Simulation summary

| Formula | Space group | Case | experiment | Method | Remark | Result |
|---|---|---|---|---|---|---|
| sodium calcium yttrium selenide (Na₃CaYSe₄) | P4̄3m | - | - | HSE06@PBE | - | computed widest gap near the Fermi level 3.408 eV; computed gap between filled and empty levels 3.408 eV |
| TiSn₃Si₄S₁₆ | I4̄m2 | - | - | PBE0 | - | computed band gap 2.3 eV |
| cadmium oxide | Fm3̄m | - | - | DFT (PBEsol) | - | density of states within about 0.4 eV of the Fermi level 0.047 states/eV per atom |
| titanium chromium selenide (TiCrSe₂) | P3̄m1 | (112̄0) surface, film 5.4 angstroms in thickness | - | DFT (PBEsol) | - | work function 4.2 eV |
| In₄GaAs₂Sb₃ | Cm | - | - | r2SCAN meta-GGA | - | volume 31 Å³/atom |
| magnesium silicon arsenide | Pna2₁ | (010) surface, film 12.6 angstroms in thickness | - | PET-OMAD-S (machine-learned potential) | - | surface energy 0.6 J/m2 |
| HfTiAs2Br2 | Pm | sheet, 2 layers | - | PBE+D3(BJ) | - | mean distance to the nearest neighbour 2.592 Å; height between the outermost atoms 9.450 Å; mean spacing of the layers 6.185 Å |
| wolframite-type indium tantalate | - | - | - | HSE06 hybrid DFT | - | computed widest gap near the Fermi level 5.349 eV; computed gap between filled and empty levels 5.349 eV |
| InGaSeTe | R3m | I substituting for Te, 1 in 7 | - | r2SCAN+D3(BJ) | - | lattice constant a 4.067 Å; lattice constant c 25.31 Å; mean distance from the doped site to its 3 nearest neighbours 2.836 Å; change in volume per atom 0.857 % |
| VS2 | P-3m1 | sheet, 4 layers | - | DFT (PBE) | - | work function 5.5 eV |
| orthorhombic tridymite (silica) | C222₁ | (110) surface, film 13.2 angstroms in thickness | SiO2 (amorphous): ionisation energy 9.4 eV | PBE+D3(BJ) | - | ionization potential 6.5 eV |
| Ta₃Ge₄Si₂ | C2 | (001) surface, film 13.4 angstroms in thickness | - | MS2 | - | density of states within about 0.2 eV of the Fermi level 0.613 states/eV per atom |
| ThCr2Si2-type BaRu2As2 | I4/mmm | (101) surface, 4.0 Å film | - | r2SCAN meta-GGA | - | ionization potential 4.3 eV |
| α-LiAlO2 | R-3m | neutral O vacancy, 28-atom cell, from the pure elements | - | PBE+D3(BJ) | doubtful: it includes the strain energy of another functional's geometry | formation energy 6.9 eV |
| HfSiO4 | F-43m | (110) surface, 8.7 Å film | - | DFT (PBEsol) | - | electron affinity 5.0 eV |
| tungsten molybdenum selenide (WMoSe₄) | P6̄m2 | neutral antisite Se on the W sublattice (Se(W)), 24-atom supercell, referenced to the pure elements | - | DFT (PBE) | doubtful: it includes the strain energy of another functional's geometry | formation energy 5.1 eV |
| PbSe | Cmcm | sheet, 3 layers | - | rev-vdW-DF2 | - | cleavage energy 0.4 J/m2 |
| yttrium niobate | P2/c | - | - | rVV10 | - | electron effective mass 1.87 m_e |
| MgZn₇S₆Se₂ | P3m1 | - | - | PET-OMat-S (machine-learned potential) | - | elastic constant C44 24.51 GPa; Poisson's ratio (Hill average) 0.298 |
| elpasolite (dipotassium sodium hexafluoroaluminate) | - | neutral vacant F site (Va(F)), 40-atom supercell | - | DFT (PBEsol) | - | net spin moment of the cell 1 μB; largest spin moment on one atom 0.079 μB |
| Au-Ga-Al compound AuGaAl | R3̄m | neutral vacant Al site (Va(Al)), 24-atom supercell | - | DFT (PBEsol) | - | mean outward shift of the defect site's first shell of neighbours 0.036 Å; largest shift of a host atom 0.075 Å |
| PtPdGeSi | Pm | neutral vacant Ge site (Va(Ge)) (next to 2 Pd, 4 Pt and 2 Si), 32-atom supercell | - | DFT-LDA | - | mean outward shift of the defect site's first shell of neighbours -0.033 Å; largest shift of a host atom 0.110 Å |
| Sn₂SSe | Pmn2₁ | (100) surface, film 6.2 angstroms in thickness | - | vdW-DF | doubtful: it includes the strain energy of another functional's geometry | surface energy 0.4 J/m2 |
| WGeSi | I4mm | neutral H interstitial, 27-atom cell, from the pure elements | - | PET-OMAD-S (machine-learned potential) | - | formation energy 1.0 eV |